First-principles data

DFT (r2SCAN) run on Ti3Nb2Rh2 [I4/mmm] finished: interband contribution to ε2 at 0.5 eV = 104, interband contribution to ε2 at 0.75 eV = 67, interband contribution to ε2 at 1 eV = 62, interband contribution to ε2 at 1.25 eV = 51, interband contribution to ε2 at 1.5 eV = 41, interband contribution to ε2 at 2 eV = 21
DFT (r2SCAN) run on Hf3NTi [Pm-3m] finished: interband contribution to ε2 at 3 eV = 13, interband contribution to ε2 at 5 eV = 9.2
DFT (r2SCAN) run on Al6HfSc2 [P6/mmm] finished: interband contribution to ε2 at 3 eV = 22, interband contribution to ε2 at 5 eV = 10
DFT (r2SCAN) run on PbSe2Ta [P-6m2] finished: interband contribution to ε2 at 3 eV = 12, interband contribution to ε2 at 5 eV = 12